Simulation summary

| Compound | Symmetry | Method | N_v at room temperature [per cm³] | Spacing between the uppermost valence band and the next one of like spin [eV] | E_VBM − E_VBM(opposite spin) [eV] |
|---|---|---|---|---|---|
| K2Mn2CrO6 | C2 | r2SCAN+U | 4e+20 | 1.57 | 0.47 |
| Rb3Ac2NpSe6 | C2/m | r2SCAN+rVV10 | 1.4e+20 | 0.07 | 1.37 |